Calculated properties

With rev-vdW-DF2, we obtain for the elementary step CHCHO* + * → CHCO* + H* on Rh(100) a d(C–H) at the transition state for the bond being cleaved of 1.44 angstrom, a ν_imag of the transition state (magnitude, slab frozen) of 555 cm-1, a net Bader charge on the adsorbate in the activated complex of -0.53 e and a change in forward activation energy on including zero-point energy of -0.17 eV.